## aqueous [Fe(C2H7O7P2)(H2O)4]²⁺, octahedral, sextet, ligand bound by 2 phosphoryl O, protonated at alcohol O and phosphoryl O ×3; ligand, in any protonation state: 1-hydroxyethane-1,1-diphosphonate
B3LYP-D4/C-PCM with no outer waters results
shortest bond length from Fe to the ligand's phosphoryl O: 1.919 Å
longest bond length from Fe to the ligand's phosphoryl O: 1.999 Å
r_min(Fe–O_water): 2.069 Å
Fe–H2O bond length (max): 2.080 Å

## water-solvated [Fe(C₂H₆O₇P₂)(H₂O)₄] complex, octahedral, quintet, ligand bound by 2 phosphoryl O, protonated at alcohol O and phosphoryl O ×2; ligand, in any protonation state: 1-hydroxyethane-1,1-diphosphonate
B3LYP-D4/C-PCM with no outer waters results
shortest bond length from Fe to the ligand's phosphoryl O: 2.065 Å
longest bond length from Fe to the ligand's phosphoryl O: 2.177 Å
r_min(Fe–O_water): 2.157 Å
Fe–H2O bond length (max): 2.231 Å